First-principles data

## ordered W0.5Mo0.5Te1.5S0.5, two-dimensional structure
SevenNet-l3i5 (machine-learned potential) results
energy of mixing from WMoTe4 and WMoS4 as such sheets: 46.07 meV/atom

## ordered W0.5Mo0.5TeS, two-dimensional structure
Stillinger-Weber (force field) results
energy of mixing from WMoTe4 and WMoS4 as such sheets: 67.58 meV/atom

## ordered W0.5Mo0.5Te0.5S1.5, two-dimensional structure
PBEsol results
energy of mixing from WMoTe4 and WMoS4 as such sheets: -39.09 meV/atom